Computed values

Compound, System, Method, Remark, "Reaction energy before product desorption, relative to the separated reactants [eV]"
a-Al2O3 (7.2 OH/nm²), "reaction CoCp(CO)2 → Co(CO)2* + C5H5* (CoCp(CO)2 = dicarbonyl(cyclopentadienyl)cobalt), in-plane cell area 1.11 nm²", HSE06-D3(BJ)//r2SCAN+rVV10, not checked against measurements; one patch of a glass that a learned potential made; other bonds change too; the product is barely a minimum; the slab has a lower form, 1.13
bare TiN(100) slab, "reaction Ru(PhEt)(Et-chd) → Ru(PhEt)* + Et-chd* (Ru(PhEt)(Et-chd) = (1-ethyl-1,4-cyclohexadiene)(ethylbenzene)ruthenium) at a full inhibitor layer of trimethoxy(propyl)silane (bound by Si(nPr)(OMe)3 → SiC5H13O2* + CH3O*; 1.7 per nm²), less one molecule per cell,, in-plane cell area 1.78 nm²", rev-vdW-DF2//r2SCAN+rVV10, not checked against measurements, -1.62